DFT-r2SCAN predicts that the (0 1 0) surface plane of Ni-Zn compound NiZn₃ (#8) (without spin polarization) has a surface energy of 1.45 J/m2.
the study of doping limits (r²SCAN+rVV10, against HSE06's band edges) gives KYMgGe₂Se₆ (#149) a p-type doping limit above the valence-band top of 1.17 eV.